First-principles data

Within r²SCAN, hexagonal InZnHf4C2 (P-6m2) is found to have a D(E) averaged from about 0.4 eV below to about 0.4 eV above EF of 0.441 states/eV per atom. Within AM05, orthorhombic NiRh4La2As3 (C222) is found to have a D(E) averaged from about 0.4 eV below to about 0.4 eV above EF of 0.830 states/eV per atom, a spin polarization ratio near the Fermi energy of -7.48 % and a highest spin magnetic moment among all atomic sites of 0.325 μ_B. Within GGA-PBEsol, a germanium substitutional on arsenic in tetragonal ScAsTe (P4/nmm) (1-in-8 replacement) is found to have a D(E) averaged from about 0.4 eV below to about 0.4 eV above EF of 0.328 states/eV per atom. Within HSE, Si substituting for As (4-fold site) in YCuAs2 (C2/m) (1 in 16) (remark: doubtful: the cells may differ in a second way, such as a distortion that only some of them made, so their differences needn't come from the stated change) is found to have a D(E) averaged from about 0.4 eV below to about 0.4 eV above EF of 0.147 states/eV per atom. Lu5ScHf2N8 (Immm) was studied in GGA-PBEsol, where its D(E) averaged from about 0.4 eV below to about 0.4 eV above EF equals 0.149 states/eV per atom and its alloy formation enthalpy from the Cmmm parent compounds Sc3HfN4 and Lu3HfN4 equals 14.96 meV atom⁻¹. Within mBEEF, NiRh3Al8 (Pm-3m) is found to have a D(E) averaged from about 0.4 eV below to about 0.4 eV above EF of 0.432 states/eV per atom and an alloy formation enthalpy from the Fm-3m parent compounds RhAl2 and NiAl2 of 5.866 meV atom⁻¹. Within HSE, tetragonal Pt5MoV4 (P4/mmm) is found to have a D(E) averaged from about 0.4 eV below to about 0.4 eV above EF of 0.479 states/eV per atom. A neutral arsenic-on-palladium antisite in monoclinic Pd2Sr3As3 (P21/m) (32 atoms/cell) was studied in OFR2, where its D(E) averaged from about 0.4 eV below to about 0.4 eV above EF equals 0.325 states/eV per atom. Within r2SCAN-L, a tantalum substitutional on hafnium (site 1 of 2) in orthorhombic VTiHf2O8 (Pmmm) (1-in-6 replacement) is found to have a D(E) averaged from about 0.4 eV below to about 0.4 eV above EF of 0.243 states/eV per atom, a spin polarization ratio near the Fermi energy of 73.17 %, a cell spin magnetic moment of 4 μ_B and a highest spin magnetic moment among all atomic sites of 1.334 μ_B. tetragonal Al5Ag3 (P4mm) was studied in r²SCAN, where its D(E) averaged from about 0.4 eV below to about 0.4 eV above EF equals 0.289 states/eV per atom. The neutral carbon vacancy (next to 6 Ta) in rhombohedral VTa2HfC3 (R3m) (28 atoms/cell) was studied in HISS, where its D(E) averaged from about 0.4 eV below to about 0.4 eV above EF equals 0.266 states/eV per atom. tetragonal ZnIr9V2 (P4/mmm) was studied in LDA, where its D(E) averaged from about 0.4 eV below to about 0.4 eV above EF equals 0.791 states/eV per atom.